Calculated properties

Calculations on gaseous SiMeF (name: fluoro(methyl)silicon) with ωB97X-D3(BJ) yield a q$_{Hirshfeld}$(Si) of 0.31 e, a Hirshfeld partial charge on the methyl (Me) ligand of -0.10 e and a q$_{Hirshfeld}$(F) of -0.21 e.
Calculations on gaseous Si(vinyl)Cl (name: chloro(vinyl)silicon) with ωB97X-D3(BJ) yield a q$_{Hirshfeld}$(Si) of 0.24 e, a vinyl ligand charge (Hirshfeld) of -0.08 e and a q$_{Hirshfeld}$(Cl) of -0.15 e.